[DFT (r2SCAN)] ThOs2Si2 (thorium osmium silicide) (#139): density = 12.75 g/cc, ΔE vs. competing phases = -141 meV per atom, cohesive energy = 7.13 eV atom⁻¹, DOS at E_F = 0.49 per eV per atom
[DFT-PBEsol] Ba1 N1 Nb1 O2 (#99): density = 6.47 g/cc
[r2SCAN+rVV10] Mn2SnS3 (P-3m1): density = 4.65 g/cc, ΔE vs. competing phases = 87 meV per atom, cohesive energy = 4.09 eV atom⁻¹
[vdW-DF3-opt2] Ra3Sn2Te2 (radium tin telluride) (#166): density = 6.60 g/cc, ΔE vs. competing phases = 17 meV per atom, DOS at E_F = 0.07 per eV per atom
[r2SCAN+rVV10] β-sodium disulfide: density = 2.14 g/cc, ΔE vs. competing phases = -17 meV per atom; vs lab value: density = 2.05 g/cm³ (β, Li2O2 type)
[DFT (r2SCAN)] L10 VIr: density = 14.71 g/cc, ΔE vs. competing phases = 42 meV per atom, cohesive energy = 6.46 eV atom⁻¹, DOS at E_F = 0.78 per eV per atom
[DFT (r2SCAN)] Th2Ge (thorium germanide) (#140): density = 10.62 g/cc, ΔE vs. competing phases = -12 meV per atom, cohesive energy = 5.89 eV atom⁻¹, DOS at E_F = 0.60 per eV per atom
[r2SCAN+rVV10] Zn3In2Se6 (zinc indium selenide) (#146): density = 5.39 g/cc, ΔE vs. competing phases = 19 meV per atom, cohesive energy = 3.17 eV atom⁻¹
[r2SCAN+rVV10] F10 Pb1 Te2 (#115): density = 5.30 g/cc, ΔE vs. competing phases = 32 meV per atom, cohesive energy = 3.64 eV atom⁻¹
[DFT (r2SCAN)] Ba2LuBiO6 (barium lutetium bismuth oxide) (#225): density = 8.07 g/cc, ΔE vs. competing phases = -95 meV per atom, cohesive energy = 5.45 eV atom⁻¹
[DFT (r2SCAN)] Heusler Ni2ZrGa (Fm-3m): density = 8.30 g/cc, cohesive energy = 5.00 eV atom⁻¹, DOS at E_F = 0.80 per eV per atom
[r2SCAN+rVV10] ordered Ba0.5Ca0.5Te (#166): density = 4.82 g/cc, ΔE vs. competing phases = 25 meV per atom, cohesive energy = 4.36 eV atom⁻¹
[r2SCAN+rVV10] CsAgH2 (cesium silver hydride) (#166): density = 3.42 g/cc, cohesive energy = 2.20 eV atom⁻¹
[DFT (r2SCAN)] Cl1 Ge1 I1 (#62): density = 4.03 g/cc, ΔE vs. competing phases = 69 meV per atom, cohesive energy = 2.69 eV atom⁻¹
[DFT (r2SCAN)] LuRh3 intermetallic (#194): density = 12.70 g/cc, cohesive energy = 5.73 eV atom⁻¹, DOS at E_F = 0.663 per eV per atom
[r2SCAN+rVV10] In4Te3SeCl4 (Pm): density = 4.65 g/cc, ΔE vs. competing phases = 51 meV per atom, cohesive energy = 3.04 eV atom⁻¹
[DFT (r2SCAN)] LaRhSi3 (I4mm): density = 6.01 g/cc, ΔE vs. competing phases = -57 meV per atom, cohesive energy = 5.53 eV atom⁻¹, DOS at E_F = 0.35 per eV per atom
[DFT (r2SCAN)] As2 P3 S1 Sn6 (#65): density = 6.03 g/cc, ΔE vs. competing phases = 61 meV per atom, DOS at E_F = 0.36 per eV per atom
[optB86b-vdW] Bi1 Ge2 I12 Tl5 (#146): density = 5.81 g/cc, ΔE vs. competing phases = 59 meV per atom
[r2SCAN+D4] ordered Ga0.5Al0.5NH2 (#156): density = 2.70 g/cc
[r2SCAN+rVV10] B1 Cs1 O1 S1 (#36): density = 3.22 g/cc, cohesive energy = 5.02 eV atom⁻¹
[r2SCAN+rVV10] NaCl-type scandium monoxide: density = 4.65 g/cc, ΔE vs. competing phases = 76 meV per atom, cohesive energy = 6.72 eV atom⁻¹, DOS at E_F = 0.45 per eV per atom
[r2SCAN+rVV10] CsAuF3 (cesium gold fluoride) (#139): density = 6.54 g/cc, ΔE vs. competing phases = 50 meV per atom, cohesive energy = 3.38 eV atom⁻¹
[DFT-PBEsol] C1 Hf2 N3 Zr2 (#166): density = 10.39 g/cc, DOS at E_F = 0.29 per eV per atom
[r2SCAN+rVV10] Cs2MgH4 (cesium magnesium hydride) (#62): density = 3.10 g/cc, ΔE vs. competing phases = 13 meV per atom, cohesive energy = 2.17 eV atom⁻¹
[r2SCAN+rVV10] PtRhTe2 (platinum rhodium telluride) (#160): density = 10.21 g/cc, ΔE vs. competing phases = 108 meV per atom, cohesive energy = 4.51 eV atom⁻¹, DOS at E_F = 0.54 per eV per atom
[r2SCAN+D4] ZnGeCl4 (P21/m): density = 2.79 g/cc
[DFT (r2SCAN)] I2 K1 O4 Sb3 (#1): density = 4.87 g/cc, ΔE vs. competing phases = 53 meV per atom, cohesive energy = 3.51 eV atom⁻¹
[DFT (r2SCAN)] KCO2F (P1): density = 2.12 g/cc, cohesive energy = 4.93 eV atom⁻¹
[r2SCAN+rVV10] Hg2SnF6 (mercury tin fluoride) (#2): density = 7.33 g/cc, cohesive energy = 3.30 eV atom⁻¹
[DFT (r2SCAN)] Bi1 Br1 Li2 Se2 (#164): density = 5.46 g/cc, ΔE vs. competing phases = 11 meV per atom, cohesive energy = 3.09 eV atom⁻¹
[r2SCAN+rVV10] ordered Rb0.5K0.5Te (#26): density = 4.29 g/cc, ΔE vs. competing phases = 2 meV per atom, cohesive energy = 2.71 eV atom⁻¹